Computed values

Compound	Case	Functional	Remark	Energy relative to AbC AbbA stacking [meV per unit cell]	d_int (distance between the layers' facing atomic planes) [angstrom]	Potential step (top vacuum minus bottom vacuum) [mV]
a bilayer of GaSe-type Ga2SeTe (Se-Ga-Ga-Te from the bottom) on SnSe2 with its upper layer shifted 7/12 of the cell's long diagonal from AbC CaaC stacking	sites lettered from the bottom, anions in capitals, strained to a common lattice, AbC AbbA is at 1/3	r2SCAN+rVV10	not checked against measurements	13.30	3.273	421.1